The band of the symmetric C-H stretch of CH3 bonded to N (2 modes per cell) at the reacting site after the step SiMe3(NMe2) → SiMe3* + NMe2* on bare p(2x2) Si(100) slab with buckled Si–Si dimers (1.2 nm² cell) was studied in r2SCAN+rVV10 (remark: the product may have lower forms), where its mean bond distance of the stretching bonds equals 1.099 Å and its bond-projected interatomic force constant in Cartesian coordinates equals 27.9 eV/Å².
Within DFT (PBEsol), the band of the O-H stretch of hydrogen-bonded OH bonded to Si (the higher in wavenumber of 2 such; one mode per cell) at the reacting site after the step O-H* + Mo(NtBu)2(NMe2)2 → O-Mo(NtBu)2(NMe2)* + HNMe2 on (101)-oriented alpha-cristobalite SiO2 with 4.9 Q3 Si-OH surface sites per nm² (1.6 nm² cell) (remark: the product may have lower forms) is found to have a mean bond distance of the stretching bonds of 0.992 Å.
The band of the symmetric N-H stretch of weakly hydrogen-bonded NH2 bonded to Hf and Si (one mode per cell) at the reacting site after the step N-H* + Hf(OMe)4 → N-Hf(OMe)3* + MeOH on β-Si3N4(0001) with 6.0 NH2/nm² and 6.0 NH/nm² (1.5 nm² cell) was studied in rev-vdW-DF2 (remark: the product may have lower forms), where its mean bond distance of the stretching bonds equals 1.022 Å.